Task: estimate the PBE result for Sc2InGaO6 (R3) (under biaxial strain of +1.5% in the (0001) plane, other dimensions fixed).
Answer: elastic strain energy 6.622 meV atom⁻¹ and average of the two in-plane principal stresses (tension taken as positive) 6.107 GPa

Q: What does PBE give for Fe2HfSi2 (Pbcm) (-1.5% biaxial strain in the (100) plane)?
A: The first-shell Hf bond distance (max.) is 3.291 angstrom and the lattice strain Δd/d_0 of the (100) planes is 0.919 %.

Task: estimate the PBE result for Ba2ZrTiO6 (P4mm) (initial symmetry: Cm (No. 8)).
Answer: volume per atom 14.3 Å3/atom

Task: estimate the r2SCAN result for an isolated sheet of TaMoSe3Te (in-plane ε_xx = ε_yy = +1%).
Answer: N(E) within ~0.2 eV of E_F 0.456 states/eV per atom, elastic strain energy 2.523 meV atom⁻¹ and average in-plane stress (tensile positive) 1.226 N/m

Task: estimate the r2SCAN result for PbAl2ZrO6 (R32).
Answer: volume per atom 10.5 Å3/atom

Q: What does optB88-vdW give for ScNbSn4 (I422) (remark: doubtful: it includes the strain energy of another functional's geometry)?
A: The enthalpy of formation is -0.03 eV/atom.

Task: estimate the LDA result for InGaAlP3 (P3m1).
Answer: average electron effective mass 0.11 m0

Q: What does PBE give for Ni4B3 (C2/c) (biaxial ε_∥ = +1.5%, (100) plane)?
A: The first-shell B bond distance (max.) is 2.128 angstrom and the lattice strain Δd/d_0 of the (100) planes is -1.056 %.

Task: estimate the PBE result for MgCdS2 (R-3m) (biaxial ε_∥ = +0.75%, (0001) plane).
Answer: lattice strain Δd/d_0 of the (0001) planes -0.539 %

Q: What does PBE give for BaCaTi2O6 (P4mm)?
A: The enthalpy of formation is -3.06 eV/atom.

Task: estimate the GFN1-xTB (tight binding) result for SnSi7 (P-43m) (+1% biaxial strain in the (001) plane, other dimensions held).
Answer: elastic strain energy 2.608 meV atom⁻¹ and average of the two in-plane principal stresses (tension taken as positive) 1.769 GPa

Q: What does PBEsol give for HfZr2TiO8 (C222) (+4.5% shear strain between [010] and [100])?
A: The average nearest-neighbor distance is 2.006 angstrom, the shortest Hf–neighbor distance in the first coordination shell is 2.066 angstrom and the first-shell Hf bond distance (max.) is 2.075 angstrom.

Task: estimate the GLLB-SC result for an isolated sheet of CaH4ZnO4 (in-plane ε_xx = ε_yy = -1%).
Answer: calculated band-gap energy 7.01 eV

Q: What does r2SCAN give for GeC3O8 (C2) (biaxial ε_∥ = +1.5%, (001) plane)?
A: The m_h* (harmonic average over directions) is 2.061 m0, the elastic strain energy is 1.883 meV atom⁻¹ and the average of the two in-plane principal stresses (tension taken as positive) is 2.726 GPa.

Task: estimate the GFN1-xTB (tight binding) result for CSi11 (Cm).
Answer: volume per atom 19.9 Å3/atom

Task: estimate the PBE result for an isolated sheet of TaMoTe4.
Answer: WF 4.88 eV

Task: estimate the PBEsol result for Sr2TiSnO6 (I4/m) (remark: doubtful: it includes the strain energy of another functional's geometry).
Answer: enthalpy of formation -2.77 eV/atom

Task: estimate the rigid-ion Morse (force field) result for SnGe3O8 (C2/m) (uniaxial strain ε = +1% along [001]).
Answer: elastic strain energy 0.901 meV atom⁻¹ and uniaxial normal stress (compression negative) 2.925 GPa

Q: What does SevenNet-0 (machine-learned potential) give for Sr2PbZrO6 (Fm-3m)?
A: The lowest q = 0 optical phonon frequency ν_opt (minus sign if imaginary) is -180.7 cm-1.

Task: estimate the PBE+D3(BJ) result for Al3As2Sb (Pm).
Answer: average electron effective mass 0.12 m0

Q: What does PBEsol give for MgZnAsF (P3m1) (external pressure of 6 GPa) (remark: without LO-TO splitting)?
A: The ω_max(Γ) is 428 cm-1.

Q: What does SevenNet-0 (machine-learned potential) give for VW7N8 (P3m1)?
A: The volume per atom is 10.2 Å3/atom.

In the lab, GaN (F-43m) shows a band gap of 3.28 eV (zincblende).
Q: What does HSE06+D3(BJ) give for zinc blende gallium(III) nitride?
A: The calculated band-gap energy is 2.81 eV.

Q: What does PBE0 give for KLaTi2O6 (P4/mmm) (+3.6% shear strain between [100] and [001])?
A: The calculated band-gap energy is 4.07 eV.

Task: estimate the EAM (force field) result for NiAl7 (P-6m2) (remark: doubtful: it relaxed to a cell whose proportions differ from the given one's by over 8%).
Answer: volume per atom 15.6 Å3/atom

Task: estimate the PET-OMat-S (machine-learned potential) result for Ag12Sn3Sb (Pmm2) (uniaxial strain ε = -0.8% along [001]).
Answer: elastic strain energy 0.132 meV atom⁻¹ and uniaxial normal stress (compression negative) -0.264 GPa

In the lab, TiO2 (rutile, P42/mnm) shows a highest zone-centre phonon of 826 cm⁻¹ (single crystal, B2g mode).
Task: estimate the SevenNet-l3i5 (machine-learned potential) result for titania (TiO2) (P4_2/nmc) (remark: without LO-TO splitting).
Answer: ω_max(Γ) 620 cm-1

Task: estimate the SevenNet-l3i5 (machine-learned potential) result for Al3GaAs4 (P-43m) (+3% biaxial strain in the (111) plane).
Answer: elastic strain energy 16.43 meV atom⁻¹ and average of the two in-plane principal stresses (tension taken as positive) 3.580 GPa

Q: What does PBE give for AuPbO2 (P6_3/mmc) (under uniaxial strain of +1.6% in the [0001] direction, other dimensions fixed)?
A: The N(E) within ~0.2 eV of E_F is 0.378 states/eV per atom, the elastic strain energy is 2.713 meV atom⁻¹ and the uniaxial normal stress (compression negative) is 2.873 GPa.

Q: What does r2SCAN+rVV10 give for AlBSb2 (P-3m1) (remark: doubtful: it includes the strain energy of another functional's geometry)?
A: The enthalpy of formation is 0.35 eV/atom.

Task: estimate the r2SCAN result for NbPtS4 (C2/m) (remark: doubtful: it includes the strain energy of another functional's geometry).
Answer: enthalpy of formation -0.64 eV/atom

Task: estimate the PBE result for Al2ScTaO7 (Cmmm).
Answer: average electron effective mass 0.49 m0